crystal & system & method & remark & result \\
\hline
amorphous indium-gallium oxide (3:1 In:Ga) & O atom (bonded to 3 In and 1 Ga at 1.88 to 2.20 Å), melt-quench model no. 3, without defects & LAK on r2SCAN geometries & such values missed their lab check; a learned potential made the glass & C_Q (e²qQ/h) of ¹⁷O 2.78 MHz \\
melt-quenched amorphous InGaZnO$_{4}$ (quench rate 3 K/ps) & O atom (bonded to 1 In and 2 Ga at 1.87 to 2.23 Å), melt-quench model no. 7, without defects & r²SCAN & such values missed their lab check; a learned potential made the glass & C_Q (e²qQ/h) of ¹⁷O 6.28 MHz; η (EFG) 0.58 \\
amorphous indium-zinc oxide (1:1 In:Zn) & O atom (bonded to 1 In and 3 Zn; 3.36 Å from the defect) at an O vacancy (charge +2; the missing O was bonded to 3 In and 1 Zn; nearest metals Zn at 2.1 Å, In at 2.2 Å, In at 2.5 Å, In at 2.7 Å and Zn at 3.4 Å) & r²SCAN & such values missed their lab check; a learned potential made the glass & C_Q (e²qQ/h) of ¹⁷O 2.81 MHz; η (EFG) 0.44 \\
amorphous In-Ga-Zn-O (In:Ga:Zn = 3:1:2) & O atom (bonded to 1 In and 3 Zn; 3.95 Å from the defect) at an O vacancy (charge 0; the missing O was bonded to 1 In, 1 Ga and 2 Zn; nearest metals Ga at 1.8 Å, Zn at 1.9 Å, Zn at 2.4 Å, In at 2.5 Å and In at 3.4 Å) & LAK on r2SCAN geometries & such values missed their lab check; a learned potential made the glass & C_Q (e²qQ/h) of ¹⁷O 2.22 MHz \\
amorphous In-Ga-Zn-O (In:Ga:Zn = 2:2:1) & O atom (bonded to 3 In and 1 Ga; 3.33 Å from the defect) at interstitial H (charge -1; as a hydroxyl; nearest metals Ga at 2.7 Å, Zn at 2.7 Å, In at 2.9 Å, In at 2.9 Å and In at 3.1 Å) & r²SCAN & such values missed their lab check; a learned potential made the glass; metals trap two of the electrons, and in HSE06 such forms are almost never as stable as charge +1 & C_Q (e²qQ/h) of ¹⁷O 3.80 MHz; η (EFG) 0.75 \\
amorphous In-Ga oxide (In:Ga = 2:1) & O atom (bonded to 3 In and 1 Ga at 1.95 to 2.39 Å), defect-free, quenched sample 2 & r²SCAN & such values missed their lab check; a learned potential made the glass & C_Q (e²qQ/h) of ¹⁷O 2.63 MHz; η (EFG) 0.59 \\
amorphous In-Ga-Zn-O (In:Ga:Zn = 1:1:2) & O atom (bonded to 2 In, 1 Ga and 1 Zn; 3.53 Å from the defect) at an O vacancy holding one H (charge -1; as H on metal; the missing O was bonded to 2 In and 2 Zn; nearest metals In at 1.7 Å, Zn at 1.9 Å, Zn at 2.0 Å, Zn at 2.6 Å and Zn at 3.3 Å) & r²SCAN & such values missed their lab check; a learned potential made the glass; it may ionize in a larger cell; metals trap two of the electrons, and in HSE06 such forms are almost never as stable as charge +1; includes a lasting rearrangement of the glass & C_Q (e²qQ/h) of ¹⁷O -3.82 MHz; η (EFG) 0.64 \\
amorphous indium-gallium oxide (1:1 In:Ga) & O atom (bonded to 1 In and 2 Ga at 1.83 to 2.13 Å), melt-quench model no. 1, without defects & r²SCAN & such values missed their lab check; a learned potential made the glass & C_Q (e²qQ/h) of ¹⁷O 4.38 MHz; η (EFG) 0.08 \\
amorphous In-Ga-Zn oxide (In:Ga:Zn = 2:1:3) & O atom (bonded to 1 In, 1 Ga and 2 Zn; 2.93 Å from the defect) at an O vacancy holding two H (charge 0; as two H on metals; the missing O was bonded to 1 In, 1 Ga and 2 Zn; nearest metals Ga at 1.9 Å, Zn at 2.1 Å, Zn at 2.1 Å, In at 2.4 Å and Zn at 3.3 Å) & LAK on r2SCAN geometries & such values missed their lab check; a learned potential made the glass & C_Q (e²qQ/h) of ¹⁷O 1.88 MHz \\
amorphous In-Ga-Zn-O (In:Ga:Zn = 2:1:1) & O atom (bonded to 2 In and 1 Ga; 3.56 Å from the defect) at an O vacancy holding two H (charge 0; as two H on metals; the missing O was bonded to 4 In; nearest metals In at 1.9 Å, In at 2.4 Å, In at 2.6 Å, In at 3.5 Å and In at 3.6 Å) & LAK on r2SCAN geometries & such values missed their lab check; a learned potential made the glass; includes a lasting rearrangement of the glass & C_Q (e²qQ/h) of ¹⁷O 4.42 MHz \\
amorphous gallium-zinc oxide (1:1 Ga:Zn) & O atom (bonded to 3 Ga; 2.74 Å from the defect) at interstitial H (charge -1; as H on metal; nearest metals Zn at 1.6 Å, Ga at 2.2 Å, Ga at 2.4 Å, Ga at 2.9 Å and Ga at 3.0 Å) & LAK on r2SCAN geometries & such values missed their lab check; a learned potential made the glass; usually not the lowest form at this charge & C_Q (e²qQ/h) of ¹⁷O 5.51 MHz \\
amorphous In-Ga-Zn oxide (In:Ga:Zn = 4:1:1) & O atom (bonded to 2 In and 2 Zn; to 2 In, 1 Ga and 1 Zn without the defect; 3.09 Å from the defect) at interstitial H (charge -1; as H on metal; nearest metals In at 1.8 Å, In at 2.5 Å, In at 2.9 Å, Zn at 3.3 Å and Zn at 3.5 Å) & LAK on r2SCAN geometries & such values missed their lab check; a learned potential made the glass; usually not the lowest form at this charge; includes a lasting rearrangement of the glass & C_Q (e²qQ/h) of ¹⁷O -2.52 MHz \\
amorphous indium-zinc oxide (2:1 In:Zn) & O atom (bonded to 2 In and 2 Zn; 3.51 Å from the defect) at interstitial H (charge +1; as a hydroxyl; nearest metals Zn at 2.4 Å, In at 2.7 Å, In at 2.7 Å, Zn at 2.8 Å and In at 2.9 Å) & LAK on r2SCAN geometries & such values missed their lab check; a learned potential made the glass; includes a lasting rearrangement of the glass; the sign means little, as η is near 1 & C_Q (e²qQ/h) of ¹⁷O 3.10 MHz \\
amorphous indium-gallium oxide (1:2 In:Ga) & O atom (bonded to 2 In and 2 Ga; 3.42 Å from the defect) at an O vacancy holding one H (charge -1; as H on metal; the missing O was bonded to 4 In; nearest metals In at 2.0 Å, In at 2.1 Å, In at 2.2 Å, In at 2.8 Å and Ga at 3.3 Å) & r²SCAN & such values missed their lab check; a learned potential made the glass; metals trap two of the electrons, and in HSE06 such forms are almost never as stable as charge +1 & C_Q (e²qQ/h) of ¹⁷O 3.12 MHz; η (EFG) 0.81 \\
amorphous In-Ga-Zn-O (In:Ga:Zn = 4:2:3) & O atom (bonded to 2 Ga and 2 Zn at 1.91 to 2.04 Å), melt-quench model no. 5, without defects & r²SCAN & such values missed their lab check; a learned potential made the glass & C_Q (e²qQ/h) of ¹⁷O -2.29 MHz; η (EFG) 0.40 \\
amorphous In-Ga oxide (In:Ga = 1:5) & O atom (bonded to 2 In and 2 Ga; 3.07 Å from the defect) at interstitial H (charge -1; as H on metal; nearest metals Ga at 1.6 Å, Ga at 2.0 Å, Ga at 2.4 Å, In at 3.1 Å and Ga at 3.2 Å) & LAK on r2SCAN geometries & such values missed their lab check; a learned potential made the glass; usually not the lowest form at this charge; the sign means little, as η is near 1 & C_Q (e²qQ/h) of ¹⁷O -1.56 MHz \\
amorphous indium-zinc oxide (1:2 In:Zn) & O atom (bonded to 2 In and 2 Zn; 3.03 Å from the defect) at an O vacancy (charge 0; the missing O was bonded to 3 In and 1 Zn; nearest metals In at 1.2 Å, Zn at 2.1 Å, In at 2.3 Å, In at 3.1 Å and In at 3.2 Å) & r²SCAN & such values missed their lab check; a learned potential made the glass; the structure isn't a minimum in HSE06 & C_Q (e²qQ/h) of ¹⁷O 3.03 MHz; η (EFG) 0.20 \\
amorphous In-Ga-Zn-O (In:Ga:Zn = 1:1:4) & O atom (bonded to 4 Zn; 3.22 Å from the defect) at interstitial H (charge -1; as H on metal; nearest metals Zn at 1.6 Å, Zn at 1.8 Å, In at 2.9 Å, Zn at 3.0 Å and In at 3.3 Å) & LAK on r2SCAN geometries & such values missed their lab check; a learned potential made the glass; usually not the lowest form at this charge & C_Q (e²qQ/h) of ¹⁷O 1.25 MHz \\
amorphous In-Ga-Zn-O (In:Ga:Zn = 10:1:1) & O atom (bonded to 4 In at 2.11 to 2.35 Å) (the lower in coupling of 2 such), melt-quench model no. 4, without defects & r2SCAN with semicore states & such values missed their lab check; a learned potential made the glass & C_Q (e²qQ/h) of ¹⁷O 2.47 MHz \\
amorphous indium-zinc oxide (1:3 In:Zn) & O atom (bonded to 2 In and 2 Zn at 1.95 to 2.16 Å), melt-quench model no. 4, without defects & r2SCAN with semicore states & such values missed their lab check; a learned potential made the glass & C_Q (e²qQ/h) of ¹⁷O 3.13 MHz \\
amorphous In-Ga-Zn oxide (In:Ga:Zn = 5:1:6) & O atom (bonded to 1 In and 2 Zn; 3.36 Å from the defect) at an O vacancy holding one H (charge +1; as H on metal; the missing O was bonded to 1 In, 1 Ga and 1 Zn; nearest metals Ga at 1.8 Å, In at 2.0 Å, Zn at 2.8 Å, In at 3.4 Å and Zn at 3.7 Å) & r²SCAN & such values missed their lab check; a learned potential made the glass & C_Q (e²qQ/h) of ¹⁷O 4.75 MHz; η (EFG) 0.38 \\
amorphous In-Ga-Zn oxide (In:Ga:Zn = 1:3:2) & O atom (bonded to 1 In and 2 Ga; 2.35 Å from the defect) at interstitial H (charge +1; as a hydroxyl; nearest metals Ga at 2.3 Å, Zn at 2.7 Å, In at 2.7 Å, Ga at 2.9 Å and In at 2.9 Å) & LAK on r2SCAN geometries & such values missed their lab check; a learned potential made the glass & C_Q (e²qQ/h) of ¹⁷O 4.61 MHz \\
amorphous In-Ga-Zn-O (In:Ga:Zn = 1:3:6) & O atom (bonded to 1 Ga and 3 Zn; 3.03 Å from the defect) at interstitial H (charge -1; as a hydroxyl; nearest metals Zn at 2.4 Å, Zn at 2.4 Å, In at 2.6 Å, Zn at 2.7 Å and Zn at 2.7 Å) & r²SCAN & such values missed their lab check; a learned potential made the glass; metals trap two of the electrons, and in HSE06 such forms are almost never as stable as charge +1 & C_Q (e²qQ/h) of ¹⁷O 2.62 MHz; η (EFG) 0.25 \\
amorphous In2O3 & O atom (bonded to 4 In at 2.11 to 2.23 Å), defect-free, quenched sample 4 & HSE06 on r2SCAN geometries & such values missed their lab check; a learned potential made the glass & C_Q (e²qQ/h) of ¹⁷O 2.10 MHz \\
amorphous Ga2O3 & O atom (bonded to 4 Ga; to 3 Ga without the defect; 3.77 Å from the defect) at an O vacancy holding one H (charge -1; as H on metal; the missing O was bonded to 3 Ga; nearest metals Ga at 1.7 Å, Ga at 1.9 Å, Ga at 2.2 Å, Ga at 2.7 Å and Ga at 3.2 Å) & r²SCAN & such values missed their lab check; a learned potential made the glass; metals trap two of the electrons, and in HSE06 such forms are almost never as stable as charge +1 & C_Q (e²qQ/h) of ¹⁷O -3.26 MHz; η (EFG) 0.75 \\
amorphous In-Ga-Zn-O (In:Ga:Zn = 3:1:1) & O atom (bonded to 3 In; 2.67 Å from the defect) at interstitial H (charge +1; as a hydroxyl; nearest metals In at 2.6 Å, In at 2.6 Å, In at 2.8 Å, In at 2.9 Å and In at 3.1 Å) & HSE06 on r2SCAN geometries & such values missed their lab check; a learned potential made the glass & C_Q (e²qQ/h) of ¹⁷O 5.18 MHz \\
amorphous In-Ga-Zn-O (In:Ga:Zn = 2:1:2) & O atom (bonded to 1 In, 1 Ga and 2 Zn at 1.85 to 2.15 Å), melt-quench model no. 4, without defects & r2SCAN with semicore states & such values missed their lab check; a learned potential made the glass & C_Q (e²qQ/h) of ¹⁷O -2.95 MHz \\